DFT (PBEsol) predicts that In3GaSeS3 [Pm, monoclinic] (remark: doubtful: it relaxed to a cell whose proportions differ from the given one's by over 8%) has a calculated smallest direct gap of 1.435 eV. HSE06 hybrid DFT predicts that Dion–Jacobson layered perovskite CsSr2Nb3O10 has a calculated smallest direct gap of 3.346 eV.